Calculated properties

The (110) surface of InNiBi (space group F-43m) (11.2 Å film) was studied in GGA-PBEsol, where its E_surf equals 0.68 J/m2.